Ca5Si2Bi (Fmmm, no. 69), neutral Ca_Bi defect, 32-atom simulation cell, with respect to the elemental phases by DFT (LDA) (remark: doubtful: it includes the strain energy of another functional's geometry) → E_f 4.16 eV
Ta5W3 (Im-3m, no. 229) by r2SCAN+D3(BJ)-ATM+SOC (remark: doubtful) → enthalpy of mixing ΔH_mix with respect to pure Im-3m tungsten and Im-3m tantalum -66.41 meV/atom
LaFeCN (P4/nmm, no. 129), (100) facet, film thickness 5.4 Å by r2SCAN+rVV10 → total magnetic moment per atom 0.57 μB/atom
Mn2AuS4 (Fd-3m, no. 227), neutral Mn_Au defect, 28-atom simulation cell, with respect to the elemental phases by DFT-PBEsol → E_f -0.55 eV
ZrVMn4 (F-43m), neutral V-on-Zr antisite, 24-atom cell by MS-PBEl (remark: doubtful) → near-Fermi-level density of states (DOS, window half-width ≈ 0.4 eV) 0.993 states/eV per atom, electron spin polarization in an energy window around EF 7.88 %, net spin magnetisation per cell 21.02 μB, maximum local spin moment 2.431 μB
GaAl5PAs5 (R3), neutral Al-on-As antisite (site 2 of 3), 24-atom cell, from the pure elements by DFT-PBEsol → E_f 3.32 eV
RbKCd2As2 (P4mm, no. 99) by DFT-HSE06 → computed widest gap in the density of states around EF 0.794 eV, computed energy of the lowest unoccupied state relative to the highest occupied state 0.794 eV
SrPdTe (I41md, no. 109), (110) facet, film thickness 4.7 Å by DFT-HSE06 → computed bandgap energy 1.13 eV
PdSe (R3m), (11-20) surface, 10.6 Å film by rMS-RPBEl → near-Fermi-level density of states (DOS, window half-width ≈ 0.2 eV) 0.451 states/eV per atom
B1 potassium bromide, (001) facet, film thickness 16.4 Å by DFT-HSE06 → computed min. direct gap 5.496 eV [experimental value: bulk KBr (rock salt, Fm-3m): band gap 7.4 eV (mostly low-temperature values)]
Mo2SSe3 (Pmc21, no. 26), freestanding sheet, number of layers: 1 by MACE-MPA-0+D3(BJ) (machine-learned potential) → cleavage energy 0.50 J m-2
Mg3Y3CuGe2 (P-62m, no. 189), neutral Cu_Y defect, calculated in a cell of 27 atoms by DFT-r2SCAN → near-Fermi-level density of states (DOS, window half-width ≈ 0.4 eV) 0.296 states/eV per atom
Ta2NbB4 (P1, no. 1) by RPA@r2SCAN → ΔEf -0.81 eV atom⁻¹
Ga8Te3Se5 (Pm, no. 6), neutral Cu_i defect, 32-atom simulation cell, with respect to the elemental phases by HSE06+D3(BJ) (remark: doubtful: it includes the strain energy of another functional's geometry) → E_f 1.81 eV
Hf5NbFe4 (P4/mmm, no. 123), (101) facet, film thickness 12.2 Å by DFT-PBEsol (remark: doubtful) → near-Fermi-level density of states (DOS, window half-width ≈ 0.2 eV) 0.856 states/eV per atom
AgNi2GaF8 (Cmmm, no. 65), (100) facet, film thickness 10.0 Å by DFT-PBEsol → maximum local spin moment 1.659 μB